{"compound": "ordered Ga0.75Al0.25P", "space_group": "P-43m", "system": "Mo substitutional on Ga, chemically ordered alloy, elemental reservoirs (Δμi = 0 for all species)", "method": "DFT-HSE06", "remark": "a hybrid suits this metal reservoir poorly; not checked against measurements", "formation energy with Fermi level in mid gap [eV]": 2.55, "most stable charge with Fermi level in mid gap [e]": 0.00, "formation energy with Fermi level at valence band top (charge +1) [eV]": 1.52, "formation energy with Fermi level at valence band top (charge 0) [eV]": 2.55, "formation energy with Fermi level at valence band top (charge -1) [eV]": 4.26}
{"compound": "ordered AlSb0.5As0.5", "space_group": "P-4m2", "system": "Be substitutional on Al, chemically ordered alloy, elemental reservoirs (Δμi = 0 for all species)", "method": "DFT-HSE06", "remark": "not checked against measurements", "formation energy with Fermi level in mid gap [eV]": 0.84, "most stable charge with Fermi level in mid gap [e]": -1, "formation energy with Fermi level at valence band top (charge 0) [eV]": 1.31, "formation energy with Fermi level at valence band top (charge -1) [eV]": 1.52}